Calculated properties

compound & space group & system & functional & density of states within about 0.4 eV of the Fermi level [states/eV per atom] \\
\hline
Ba5Ga5Sn & P-6m2 & Hf substituting for Ba (14-fold site), 1 in 15 & r2SCAN+SOC & 0.362 \\
RhSn2 & I4/mcm & Si substituting for Rh, 1 in 8 & r2SCAN meta-GGA & 0.403 \\